Calculated properties

With PBEsol, we obtain for monoclinic Mg₂Pd₃Zn₄ in C2/m a compression modulus of 115 GPa. Calculations on RhCoCuAl3 in C2 with r2SCAN yield a unit-cell edge length a of 4.149 angstrom, a b of 12.48 angstrom and a c of 2.901 angstrom.